Calculations on gaseous SnF3 (name: tin trifluoride) with ωB97X-D3(BJ) yield a Sn–F interatomic distance (central atom to ligand) of 1.909 angstrom and a F–Sn–F angle of 106 degrees.